[r²SCAN] Pd7LaP2 (space group I4/mmm, tetragonal): mean Bader charge (La) = 1.48 e, mean Bader charge (Pd) = -0.20 e, mean Bader charge (P) = -0.03 e
[r2SCAN+rVV10] V2NpRb3Se6 (space group C2/m, monoclinic), recoil-free γ-ray resonance absorption by neptunium-237: isomer shift against NpAl2 (Np) = 2 mm/s
[r²SCAN] AlAuZr (space group P-6m2, hexagonal): colour CIELAB (L*) = 76, colour CIELAB (a*) = 1, colour CIELAB (b*) = 3, colour CIELAB (C*) = 3
[r2SCAN+rVV10] Hg2AsCl (space group Pmma, orthorhombic): mean Bader basin volume (Hg) = 27.4 Å³, mean Bader basin volume (As) = 26.5 Å³, mean Bader basin volume (Cl) = 29.7 Å³